Task: estimate the DFT-HSE06 result for InLiTe₂ (P-3m1) (-1.5% axial strain in the [11-20] direction).
Answer: lowest Γ-point phonon frequency excluding acoustic modes (imaginary reported as negative) 82.93 1/cm

Task: estimate the SOGGA11-X result for AuI₄Rb₃ (Cmmm).
Answer: calculated Eg (direct) 5.024 eV

Task: estimate the r2SCAN+D3(BJ)-ATM result for AlAs₂Ga₂N (Imm2) (+0.75% axial strain in the [100] direction) (remark: doubtful: the gap is so narrow that the bands may be crossed or inverted).
Answer: calculated energy band gap 0.13 eV

Q: What does DFT-HSE06 give for Cu3Si2 (R-3m)?
A: The volume is 12.6 Å^3/atom.

Task: estimate the PET-OMAD-S (machine-learned potential) result for As₂B₂BaO₇ (R32).
Answer: Hill shear modulus 36.64 GPa, Young's modulus (Voigt–Reuss–Hill average) 96.44 GPa, stiffness matrix element C11 185.7 GPa, stiffness matrix element C12 69.74 GPa, stiffness matrix element C13 50.33 GPa and stiffness matrix element C33 108.6 GPa

Task: estimate the DFT-HSE06 result for Ba₂O₉V₃ (P2₁).
Answer: calculated energy band gap 2.89 eV

Task: estimate the Stillinger-Weber (force field) result for CdHg₂Se₃ (Cmc2₁).
Answer: bulk modulus 52 GPa

Q: What does HSEsol give for GaLu₃Zn₂ (P4/mmm)?
A: The volume is 20.7 Å^3/atom.

Task: estimate the PET-OMAD-S+D3(BJ) (machine-learned potential) result for CsLiNaSb (R3m).
Answer: Hill shear modulus 6.31 GPa, Young's modulus (Voigt–Reuss–Hill average) 16.62 GPa, stiffness matrix element C11 41.35 GPa, stiffness matrix element C12 7.82 GPa, stiffness matrix element C13 4.54 GPa and stiffness matrix element C33 24.59 GPa

Q: What does DFT (LDA) give for As₃Li₁₂Sb (Pm-3m) (remark: doubtful: it includes the strain energy of another functional's geometry)?
A: The ΔE_mix vs. Fm-3m Li₃Sb and Fm-3m Li₃As is 9.065 meV atom⁻¹.

Q: What does mBJ give for CdMgO₂ (R3m) (remark: doubtful)?
A: The hole effective mass (harmonic mean over directions) is 1.359 m_e.

Q: What does DFT-r2SCAN give for BaHf₂O₆Sr (R3) (under an applied pressure of 2.5 GPa) (remark: without LO-TO splitting)?
A: The highest optical phonon frequency at Γ is 688 1/cm.

Q: What does mBEEF give for BaCaSn₂Te₄ (P2/m)?
A: The volume is 35.8 Å^3/atom.

Task: estimate the DFT-r2SCAN result for K2LiOCl (P4/mmm) (remark: doubtful).
Answer: hole effective mass (harmonic mean over directions) 2.074 m_e

Q: What does MS-B86bl give for F₆NiW (R-3)?
A: The net spin moment is 0.23 μ_B/atom.

Task: estimate the DFT-HSE06 result for Gd₂PtRu₃ (R-3m).
Answer: lowest Γ-point phonon frequency excluding acoustic modes (imaginary reported as negative) 92.14 1/cm

Task: estimate the PET-MAD-S 1.6 (machine-learned potential) result for CuMo₂Rh (P4/mmm).
Answer: stiffness matrix element C44 106.1 GPa and Poisson's ratio (Voigt–Reuss–Hill average) 0.391

Task: estimate the DFT-HSE06 result for HgRb₂SnTe₄ (I-42m).
Answer: calculated energy band gap 0.87 eV

Task: estimate the DFT-r2SCAN result for face-centered cubic Pd.
Answer: electronic density of states near the Fermi level (within about 0.2 eV) 2.146 states/eV per atom, Fermi-surface average of vF 2.937 10⁵ m/s, orientationally averaged unscreened plasma frequency 7.291 eV and direction-averaged resistivity scaling figure of merit (ρ0λ) 4.484 10⁻¹⁶ Ω m²
As measured, Pd (Fm-3m) has a plasma energy of 6.5 eV (crystalline, Drude range up to 0.16 eV, damping 0.16 eV, optical).

Q: What does PET-OMAD-S (machine-learned potential) give for MgHg3Te4 (P-43m)?
A: The formation energy per atom is -0.30 eV/atom.

Task: estimate the SCAN0 result for BaGeTe₂ (R-3m).
Answer: calculated Eg (direct) 2.950 eV

Q: What does DFT-HSE06 give for LiPt2Au9 (P-3m1)?
A: The electronic density of states near the Fermi level (within about 0.4 eV) is 0.257 states/eV per atom.

Task: estimate the TPSSh result for AuBi₂K₅ (R-3m).
Answer: calculated Eg (direct) 1.020 eV

Task: estimate the PBEsol+D3 result for In4P2BiSb (P-4m2).
Answer: Hill shear modulus 20.33 GPa, Young's modulus (Voigt–Reuss–Hill average) 54.17 GPa, stiffness matrix element C11 85.19 GPa, stiffness matrix element C12 32.61 GPa, stiffness matrix element C13 43.46 GPa and stiffness matrix element C33 74.34 GPa

Q: What does DFT-HSE06 give for CO₆Sr₂W (P-1)?
A: The lowest Γ-point phonon frequency excluding acoustic modes (imaginary reported as negative) is -665.6 1/cm.

Q: What does DFT-PBEsol give for Hf2MnRu (Fm-3m)?
A: The formation energy per atom is -0.43 eV/atom.

Q: What does PBEsol+DMFT give for MoNb₃Ti₂ (Amm2)?
A: The calculated energy band gap is 0.00 eV.

Q: What does PBEsol+D3(BJ) give for Cl₂CsF₂In (P4/mmm)?
A: The volume is 24.3 Å^3/atom.

Q: What does DFT-HSE06 give for C15 NbCr2 (Fd-3m) (+1.5% biaxial strain in the (001) plane, other dimensions held)?
A: The lowest Γ-point phonon frequency excluding acoustic modes (imaginary reported as negative) is 187.6 1/cm.

Task: estimate the TPSS result for Al₃Rh₂Ru (P4/mmm).
Answer: formation energy per atom -0.98 eV/atom

Task: estimate the DFT-PBEsol result for RuZn₂Zr₂ (I4/mmm).
Answer: bulk modulus 127 GPa

Task: estimate the PET-OMat-S (machine-learned potential) result for YZrTi2P2 (I4mm).
Answer: lowest Γ-point phonon frequency excluding acoustic modes (imaginary reported as negative) 140.9 1/cm